{"compound": "LuCaSeS", "space_group": "No. 160", "method": "BLYP", "formation energy from the elements [eV/atom]": -1.92}
{"compound": "Ru₂MoNb₃", "space_group": "No. 123", "method": "LAK", "remark": "doubtful", "density of states N(E) averaged over approximately EF ± 0.2 eV [states/eV per atom]": 0.663}